bare Ru(0001) versus amorphous TiO2 with 4.1 OH per nm², initial uptake of bis(ethylcyclopentadienyl)ruthenium after the inhibitor butanal (100 Pa; a full layer wherever it stays), precursor at 10 Pa by transition-state theory on r2SCAN+rVV10 (no better than guessing on published processes) (remark: this method missed its lab check on sticking probabilities; first steps on ideal surfaces, not a film's selectivity; one patch of a glass that a learned potential made; the limits are for a further step that takes 1 s or no time; this approach missed its lab check on selectivity; uptake on Ru(0001) is rough; uptake on TiO2 is rough) → lower limit of log10 of the uptake-rate ratio Ru(0001)/TiO$_2$ at 150 °C -12.4, maximum log10 ratio of uptake rates, Ru(0001) over TiO$_2$, at 150 °C (upper bound) 1.4